{"compound": "MoSi2-type Au2Al", "space_group": "I4/mmm", "method": "PBEsol", "mean atomic volume [A^3/atom]": 16.1}
{"compound": "Cs₂CAs₂", "space_group": "C2/m, monoclinic", "method": "PET-OMAD-S (machine-learned potential)", "Debye temperature Θ_D from the average sound velocity [K]": 119.0}
{"compound": "CuHg₂GaSe₂S₂", "space_group": "Cm, monoclinic", "system": "2/2 SL", "method": "PBEsol", "ΔH_f [eV atom⁻¹]": -0.36}
{"compound": "CrFeIr₂", "space_group": "Pmm2, orthorhombic", "method": "PBEsol", "density of electronic states g(E) within roughly 0.4 eV on either side of the Fermi level [states/eV per atom]": 0.943}